DFT results

When Rh6Nb2B (Fm-3m) is calculated with r²SCAN, the interband part of Im ε(ω) at a photon energy of 3 eV is 41 and the interband part of Im ε(ω) at a photon energy of 5 eV is 7.9.
We ran r²SCAN on Pd3Ca2As (R-3m) and found that its ΔE_f is -0.81 eV/atom.
We ran r²SCAN+rVV10 on C10H16CaCuO10 (P-1) and found that its magnitude of C_Q(Cu) is 23.5 MHz and its highest pure quadrupole resonance frequency of copper is 11.9 MHz.
When MnZnK2Cl6 (R-3) is calculated with r²SCAN+U shifted to the HSE06 gap, the ordinary-ray index of refraction at a wavelength of 589 nm is 1.80 and the refractive index along the c axis at 589 nm is 1.79.